Calculated properties

When the reaction [C7H5O]* + HfCp(NMe2)3 → NMe2* + [C7H5O]Hf(C5H5)(NMe2)2* (HfCp(NMe2)3 = (cyclopentadienyl)tris(dimethylamido)hafnium) at a full inhibitor layer of benzaldehyde (bound by benzaldehyde → C7H5O* + ½ H2; 2.5 per nm²), less one molecule per cell, on Ru(0001) (clean surface) (1.57 nm² surface unit cell) is calculated with optB88-vdW//r2SCAN+rVV10 (remark: not checked against measurements; an unconfirmed saddle), the ΔE_TS (vs. separated reactants) is 0.20 eV and the surface reaction barrier starting from the adsorbed state is 1.48 eV.
When the reaction [C2H2N3]* + Hf(NMe2)4 → NMe2* + [C2H2N3]Hf(NMe2)3 (Hf(NMe2)4 = tetrakis(dimethylamido)hafnium) at a full inhibitor layer of 1,2,4-triazole (bound by triazole + OH* → C2H2N3* + H2O; 3.4 per nm²), less one molecule per cell, on amorphous SiO₂ surface bearing 4.1 OH groups per nm² (1.45 nm² surface unit cell) is calculated with ωB97M-V//r2SCAN+rVV10 (remark: not checked against measurements; one patch of a glass that a learned potential made; the slab has a lower form), the ΔE_TS (vs. separated reactants) is -1.00 eV, the surface reaction barrier starting from the adsorbed state is 0.30 eV, the reaction energy to the adsorbed products, relative to the separated reactants is -2.23 eV and the net reaction energy with reactants and products at infinite separation is -0.80 eV.
When the reaction [C4H8O]H* + Hf(NMe2)4 → [C4H8O]Hf(NMe2)3* + HNMe2 (Hf(NMe2)4 = tetrakis(dimethylamido)hafnium) at a full inhibitor layer of butanal (bound by butanal + H* → C4H9O*; 3.0 per nm²) on m-ZrO₂(-111) hydroxylated with 4.5 bridging OH nm⁻² (1.33 nm² surface unit cell) is calculated with ωB97M-V//r2SCAN+rVV10 (remark: not checked against measurements; the top may be a constrained point on the way into the layer), the ΔE_TS (vs. separated reactants) is -0.24 eV.
When the reaction O-H* + Hf(NMe2)4 → O-Hf(NMe2)3* + HNMe2 (Hf(NMe2)4 = tetrakis(dimethylamido)hafnium) at a full inhibitor layer of trimethoxy(phenyl)silane (bound by SiPh(OMe)3 + H* → SiC8H11O2* + CH4O; 2.5 per nm²) on amorphous HfO2 with 6.7 OH per nm² (1.19 nm² cell) is calculated with r2SCAN+rVV10 (remark: not checked against measurements; from a constrained structure, not a true saddle; one patch of a glass that a learned potential made), the ΔE_TS (vs. separated reactants) is 3.56 eV, the surface reaction barrier starting from the adsorbed state is 4.42 eV and the ΔE_TS, inhibited minus uninhibited surface, each at its best site is 5.61 eV.
When the reaction Al-O + H2S → Al-SH + H-O of one molecule with one Al-O bond in amorphous Al2O3 (at one 1.75 Å bond picked as typical, with the attacked Al bonded to 4 O, and the leaving O to 3 Al at angles of 123° and 132° to the bond) is calculated with rev-vdW-DF2 on r2SCAN+rVV10 geometries (remark: barely checked against measurements; a learned potential made the glass; other bonds change too; probably about 0.2 eV too low, to judge by coupled cluster on molecules; the search is unsure in glasses with a metal; the attacked bond doesn't fully break), the reaction barrier measured from the free molecule and the empty glass is 4.32 eV.
When the reaction HfCp2Cl2 → HfC10H8Cl* + H* + H* + Cl* (in which further bonds part too; HfCp2Cl2 = dichlorobis(cyclopentadienyl)hafnium) on W(110) (clean surface) (1.13 nm² surface unit cell) is calculated with optB88-vdW//r2SCAN+rVV10 (remark: r2SCAN+rVV10 missed its lab check on barriers; other bonds change too; the saddle covers only part of the step; the saddle may be that of another motion), the ΔE_TS (vs. separated reactants) is -1.54 eV and the largest E_a from a path minimum is 2.25 eV.
We ran rev-vdW-DF2 on r2SCAN+rVV10 geometries on the reaction Si-CH3 + HCl → Si-Cl + CH4 of one molecule with one Si-CH3 bond in porous low-k organosilicate glass (SiCOH) with two methyl groups per three Si atoms (simulated as Si₂₇C₁₈O₄₅H₅₄) (one bond chosen as representative, 1.83 Å long, coordination 3 O + 1 C at the attacked Si and 3 H + 1 Si at the leaving C, angles to the bond at that C 110°, 111°, 111°) (remark: barely checked against measurements; the glass is a bond-switching model; probably about 0.2 eV too low, to judge by coupled cluster on molecules) and found that its reaction barrier measured from the free molecule and the empty glass is 1.63 eV and its reaction barrier measured from the molecule's most stable state beside the bond is 2.02 eV.
We ran ωB97M-V//r2SCAN+rVV10 with a CCSD(T) cluster correction on the reaction PH3 → PH2* + H* (opening one of the surface's Si-Si bonds) on Si(100) (2×1) reconstructed surface with every dimer atom capped by one H (1.18 nm² surface unit cell) (remark: r2SCAN+rVV10 missed its lab check on barriers) and found that its ΔE_TS (vs. separated reactants) is 1.52 eV.
We ran r2SCAN+rVV10 on the reaction [C5H7O2]* + Ru(EtCp)2 → EtCp* + [C5H7O2]Ru(EtCp)* (Ru(EtCp)2 = bis(ethylcyclopentadienyl)ruthenium) at a full inhibitor layer of acetylacetone (enol) (bound by Hacac + OH* → C5H7O2* + H2O; 2.8 per nm²) on Cu2O(100) with 5.6 bridging OH per nm² (a model of copper's native oxide) (1.43 nm² cell) (remark: not checked against measurements; from a constrained structure, not a true saddle; the constraint may raise the top) and found that its ΔE_TS (vs. separated reactants) is 2.73 eV and its surface reaction barrier starting from the adsorbed state is 3.38 eV.
When the reaction [C4H9S]* + Ru(tmm)(CO)3 → [C4H9S]Ru(tmm)(CO)2* + CO (Ru(tmm)(CO)3 = tricarbonyl(trimethylenemethane)ruthenium) at a full inhibitor layer of butanethiol (bound by BuSH → C4H9S* + ½ H2; 5.4 per nm²) on Pt(111) (clean surface) (1.67 nm² surface unit cell) is calculated with rev-vdW-DF2//r2SCAN+rVV10 (remark: not checked against measurements; from a constrained structure, not a true saddle), the ΔE_TS (vs. separated reactants) is 4.94 eV and the surface reaction barrier starting from the adsorbed state is 5.28 eV.
When the reaction B-O + HF → B-F + H-O of one molecule with one B-O bond in borophosphosilicate glass (Si₂₈B₆P₄O₇₅, B:P:Si = 3:2:14) (for cleavage of one typical 1.36 Å bond between the B under attack (bound to 3 O) and the departing O (bound to 1 B and 1 Si, bond angle 127°)) is calculated with r2SCAN on r2SCAN+rVV10 geometries (remark: barely checked against measurements; the glass is a bond-switching model; probably about 0.2 eV too low, to judge by coupled cluster on molecules; the attacked bond doesn't fully break), the reaction barrier measured from the free molecule and the empty glass is 1.01 eV and the reaction barrier measured from the molecule's most stable state beside the bond is 1.58 eV.
When the reaction [C2H5O]* + Ru(EtCp)2 → EtCp* + [C2H5O]Ru(EtCp) (Ru(EtCp)2 = bis(ethylcyclopentadienyl)ruthenium) at a full inhibitor layer of ethanol (bound by EtOH → C2H5O* + ½ H2; 4.7 per nm²) on Cu(111) (clean surface) (1.48 nm² surface unit cell) is calculated with optB88-vdW//r2SCAN+rVV10 (remark: not checked against measurements; from a constrained structure, not a true saddle), the ΔE_TS (vs. separated reactants) is 1.44 eV and the surface reaction barrier starting from the adsorbed state is 2.19 eV.
When the reaction MoCl5 → MoCl4* + Cl* at a full inhibitor layer of hexafluoroacetylacetone (enol) (bound by Hhfac → C5HO2F6* + ½ H2; 2.8 per nm²) on clean TiN (100) facet (1.78 nm² surface unit cell) is calculated with rev-vdW-DF2//r2SCAN+rVV10 (remark: not checked against measurements; an unconfirmed saddle), the ΔE_TS (vs. separated reactants) is 0.81 eV and the ΔE_TS, inhibited minus uninhibited surface, each at its best site is 5.64 eV.
When the reaction N-H* + Mo(C6H6)2 → N-Mo(C6H6)(C6H6·H)* on amorphous Si3N4 with 4.3 NH2 and 4.3 NH per nm² (1.16 nm² cell) is calculated with rev-vdW-DF2//r2SCAN+rVV10 (remark: r2SCAN+rVV10 missed its lab check on barriers; a lower path may exist; a structure isn't fully relaxed; an approximate top, which may be no true saddle; its edge-sharing tetrahedra may be unusually reactive; one patch of a glass that a learned potential made; the slab has a lower form), the ΔE_TS (vs. separated reactants) is 1.10 eV.
We ran r2SCAN+rVV10 on the reaction P=O + HF → P(F)-OH of one molecule with one P=O bond in phosphosilicate glass (PSG) with P:Si = 1:8 (Si₃₂P₄O₇₄ model) (average of 3 typical bonds) (remark: barely checked against measurements; the glass is a bond-switching model; probably about 0.2 eV too low, to judge by coupled cluster on molecules) and found that its reaction barrier measured from the free molecule and the empty glass is 0.50 eV and its reaction barrier measured from the molecule's most stable state beside the bond is 1.23 eV.
When the reaction B-C + H2O → B-OH + H-C of one molecule with one B-C bond in amorphous Si₂₈B₂₄N₅₄C₈H₁₀ cell representing SiBCN with 8 at.% H (lowest-lying among such bonds considered) is calculated with PBE0-D3(BJ) on r2SCAN+rVV10 geometries (remark: barely checked against measurements; the glass is a bond-switching model; this glass's gap and easiest reactions may be those of defects; probably about 0.2 eV too low, to judge by coupled cluster on molecules; the molecule may have easier ways to react), the reaction barrier measured from the free molecule and the empty glass is -0.09 eV.
When the reaction Si-CH3 + HCl → Si-Cl + CH4 of one molecule with one Si-CH3 bond in amorphous Si₃₆N₂₂C₂₈H₅₄ (SiCN:H, [H] = 39 at.%) (single representative site, Si-C length 1.87 Å, attacked Si coordination 1 H + 3 C, leaving C coordination 3 H + 1 Si, angles at C of 105, 113 and 114 deg to the bond) is calculated with r2SCAN on r2SCAN+rVV10 geometries (remark: barely checked against measurements; the glass is a bond-switching model; probably about 0.2 eV too low, to judge by coupled cluster on molecules; the highest of 2 saddles; a higher saddle may lie on the way), the reaction barrier measured from the free molecule and the empty glass is 1.25 eV and the reaction barrier measured from the molecule's most stable state beside the bond is 1.59 eV.
We ran rev-vdW-DF2//r2SCAN+rVV10 on the reaction MoCl5 → MoCl4* + Cl* at a full inhibitor layer of trimethoxy(propyl)silane (bound by Si(nPr)(OMe)3 → SiC5H13O2* + CH3O*; 1.3 per nm²), less one molecule per cell, on bare C54-phase TiSi₂(001) (1.57 nm² surface unit cell) (remark: not checked against measurements; from a constrained structure, not a true saddle; the slab has a lower form) and found that its ΔE_TS (vs. separated reactants) is -7.40 eV, its surface reaction barrier starting from the adsorbed state is 0.10 eV and its ΔE_TS, inhibited minus uninhibited surface, each at its best site is -0.59 eV.
We ran rev-vdW-DF2//r2SCAN+rVV10 on the reaction PH3(g) → PH2* + H* (dissociative adsorption; PH2 goes to the Si atom and H to the C atom) at the two atoms of one dimer (bare Si and bare C) on clean Si(001)-2×1 (2.36 nm² cell) (remark: r2SCAN+rVV10 missed its lab check on barriers) and found that its relative energy of the transition state (zero = separated reactants) is -0.17 eV and its reverse activation energy is 2.10 eV.
When the reaction Si-C + HF → Si-F + H-C of one molecule with one Si-C bond in amorphous SiOCN with 11% H (modelled as Si40O40N18C10H14) (at one 1.88 Å bond picked as typical, with the attacked Si bonded to 2 O, 1 N and 1 C, and the leaving C to 2 H and 2 Si at angles of 106°, 106° and 129° to the bond) is calculated with r2SCAN on r2SCAN+rVV10 geometries (remark: barely checked against measurements; the glass is a bond-switching model; probably about 0.2 eV too low, to judge by coupled cluster on molecules), the reaction barrier measured from the free molecule and the empty glass is 1.64 eV and the reaction barrier measured from the molecule's most stable state beside the bond is 1.91 eV.
When the reaction O-[C3H9Si]* + Ru(EtCp)2 → O-Ru(EtCp)* + [C3H9Si]EtCp (Ru(EtCp)2 = bis(ethylcyclopentadienyl)ruthenium) at a full inhibitor layer of (dimethylamino)trimethylsilane (bound by SiMe3(NMe2) + H* → SiC3H9* + C2H7N; 3.4 per nm²) on amorphous InGaZnO4 with 6.9 OH per nm² (1.16 nm² cell) is calculated with optB88-vdW//r2SCAN+rVV10 (remark: not checked against measurements; from a constrained structure, not a true saddle; one patch of a glass that a learned potential made; the slab has a lower form), the ΔE_TS (vs. separated reactants) is 5.18 eV.
When the reaction [C2H5O]* + MoO2Cl2 → Cl* + [C2H5O]MoO2Cl at a full inhibitor layer of ethanol (bound by EtOH + OH* → C2H5O* + H2O; 4.7 per nm²) on amorphous Ta₂O₅ surface bearing 4.7 OH groups per nm² (1.27 nm² surface unit cell) is calculated with r2SCAN+rVV10 (remark: not checked against measurements; from a constrained structure, not a true saddle; one patch of a glass that a learned potential made; the products lie above the transition state; the slab has a lower form), the ΔE_TS (vs. separated reactants) is -0.60 eV.
We ran optB88-vdW//r2SCAN+rVV10 on the reaction MoCl5 → MoCl4* + Cl* at a full inhibitor layer of butanethiol (bound by BuSH + OH* → C4H9S* + H2O; 2.7 per nm²), less one molecule per cell, on amorphous TiO2 with 4.1 OH per nm² (1.46 nm² cell) (remark: not checked against measurements; from a constrained structure, not a true saddle; one patch of a glass that a learned potential made; the top may be a constrained point on the way into the layer) and found that its ΔE_TS (vs. separated reactants) is -0.57 eV and its ΔE_TS, inhibited minus uninhibited surface, each at its best site is 0.73 eV.
When the reaction Si-Si + HF → Si-F + H-Si of one molecule with one Si-Si bond in amorphous Si₅₂N₅₆H₁₆ (a model of Si-rich SiN:H at 13 at.% H concentration) (average of 3 typical bonds) is calculated with PBE0-D3(BJ) on r2SCAN+rVV10 geometries (remark: barely checked against measurements; the glass is a bond-switching model; probably about 0.2 eV too low, to judge by coupled cluster on molecules; many such bonds gave no path), the reaction barrier measured from the free molecule and the empty glass is 1.68 eV and the reaction barrier measured from the molecule's most stable state beside the bond is 1.88 eV.